Simulation summary

Ba2RuInO6 [Fm-3m], Sn substituting for In, 1 in 4
functional: GGA-PBEsol
remark: not the ground state
substitution energy: -0.17 eV

titanium iridium boride Ti2Ir6B [#123], Pd-on-Ir substitution (13-fold site), 1 in 24
functional: GGA-PBEsol
substitution energy: 0.32 eV

zirconium titanium carbide Zr6TiC7 [#12], Hf-on-Zr substitution (site 1 of 3), 1 in 18
functional: r²SCAN
substitution energy: -0.14 eV

Co2B [I4/mcm], Al substituting for B, 1 in 8
functional: r²SCAN+rVV10
substitution energy: 1.71 eV

FeIr4Co3 intermetallic [#12], Ni-on-Ir substitution, 1 in 16
functional: HSE
remark: doubtful: it includes the strain energy of another functional's geometry
substitution energy: 0.00 eV

strontium copper oxide Sr3Cu2O5 [#71], N-on-O substitution (site 2 of 3), 1 in 25
functional: r²SCAN
substitution energy: 4.75 eV

Zr4NiSn intermetallic [#124], Pb-on-Sn substitution, 1 in 4
functional: MACE-MPA-0 (machine-learned potential)
substitution energy: 0.95 eV

calcium aluminum oxide Ca4Al6O13 [#217], Fe-on-Al substitution, 1 in 12
functional: DFT-LDA
remark: doubtful: it includes the strain energy of another functional's geometry
substitution energy: 5.35 eV

NiAg2Ba2O2Se2 [#139], As-on-Se substitution, 1 in 8
functional: GGA-PBEsol
remark: doubtful: it relaxed to a cell whose proportions differ from the given one's by over 8%
substitution energy: 1.47 eV

Ta5Mo3 intermetallic [#12], Zr-on-Ta substitution (site 3 of 3), 1 in 15
functional: r²SCAN+SOC
remark: doubtful: it includes the strain energy of another functional's geometry
substitution energy: 0.65 eV

TaPtZn2 intermetallic [#99], Mn-on-Ta substitution, 1 in 8
functional: r²SCAN+rVV10
substitution energy: 0.42 eV

AlBiS2 [C2/m], Sn substituting for Al, 1 in 8
functional: PET-OMAD-S (machine-learned potential)
substitution energy: 1.98 eV

Pd3In7 intermetallic [#229], Au-on-Pd substitution, 1 in 12
functional: r²SCAN+rVV10
remark: doubtful
substitution energy: 0.74 eV

K2BaBiH [P2/m], Rb substituting for Ba, 1 in 6
functional: HSE
remark: doubtful: it includes the strain energy of another functional's geometry
substitution energy: 1.47 eV

Sr2Ca6Ir intermetallic [#225], La-on-Ca substitution, 1 in 24
functional: PET-OMAD-S (machine-learned potential)
substitution energy: 0.25 eV

4Hc-TaSe2 [P63mc], Na substituting for Ta (site 1 of 2), 1 in 12
functional: r²SCAN+D3(BJ)
remark: doubtful: a label or description may not fit the structure that was computed
substitution energy: 2.01 eV